{"compound": "Ca2Mg5Y", "space_group": "I4/mmm", "method": "DFT (r2SCAN)", "density of states within about 0.2 eV of the Fermi energy [states/eV per atom]": 0.681}
{"compound": "tetragonal MgHf2Ir3", "space_group": "P4/mmm", "method": "WC", "remark": "doubtful", "density of states within about 0.2 eV of the Fermi energy [states/eV per atom]": 0.442}
{"compound": "tetragonal Ge2C", "space_group": "I41/amd", "system": "(110) surface plane, 11.0 Å slab", "method": "hybrid DFT (HSE06)", "density of states within about 0.2 eV of the Fermi energy [states/eV per atom]": 0.163}
{"compound": "cubic LaYCu2", "space_group": "Fm-3m", "system": "(110) surface plane, 7.5 Å slab", "method": "DFT (r2SCAN)", "remark": "doubtful", "density of states within about 0.2 eV of the Fermi energy [states/eV per atom]": 0.915}
{"compound": "La6In2N", "system": "(111) film, about 12 Å thick (on the ordered crystal's own axes), with Fe for the outermost In", "method": "DFT (r2SCAN)", "density of states within about 0.2 eV of the Fermi energy [states/eV per atom]": 0.973, "spin polarization ratio near the Fermi energy [%]": 0.58, "maximum spin magnetic moment on a single atom [μB]": 3.275}
{"compound": "MoReS2Se2", "space_group": "Pm", "method": "TASK", "density of states within about 0.2 eV of the Fermi energy [states/eV per atom]": 0.485}
{"compound": "ThPt2B2C", "space_group": "I4/mmm", "system": "(100) surface, 3.8 Å film", "method": "SOGGA", "density of states within about 0.2 eV of the Fermi energy [states/eV per atom]": 0.450}
{"compound": "hexagonal Co2PdNi", "space_group": "P-6m2", "system": "(11-20) surface plane, 6.4 Å slab", "method": "DFT (PBEsol)", "density of states within about 0.2 eV of the Fermi energy [states/eV per atom]": 1.226, "spin polarization ratio near the Fermi energy [%]": -73.05, "maximum spin magnetic moment on a single atom [μB]": 1.969}
{"compound": "hexagonal MnRhAs", "space_group": "P63mc", "system": "(11-20) surface plane, 4.0 Å slab", "method": "hybrid DFT (HSE06)", "density of states within about 0.2 eV of the Fermi energy [states/eV per atom]": 0.404, "spin polarization ratio near the Fermi energy [%]": -10.08, "maximum spin magnetic moment on a single atom [μB]": 4.360}
{"compound": "tetragonal MoRu3Si2", "space_group": "P4/mmm", "system": "(101) surface plane, 11.0 Å slab", "method": "DFT (PBEsol)", "density of states within about 0.2 eV of the Fermi energy [states/eV per atom]": 0.623}
{"compound": "tetragonal Ni7GaAs2", "space_group": "I4/mmm", "system": "(100) surface plane, 5.4 Å slab", "method": "DFT (PBEsol)", "remark": "doubtful: the cells may differ in a second way, such as a distortion that only some of them made, so their differences needn't come from the stated change", "density of states within about 0.2 eV of the Fermi energy [states/eV per atom]": 0.747}
{"compound": "hexagonal Mn4NiAuN2", "space_group": "P-6m2", "system": "(11-20) surface plane, 7.0 Å slab", "method": "hybrid DFT (HSE06)", "density of states within about 0.2 eV of the Fermi energy [states/eV per atom]": 0.260, "spin polarization ratio near the Fermi energy [%]": 0.67, "maximum spin magnetic moment on a single atom [μB]": 3.668}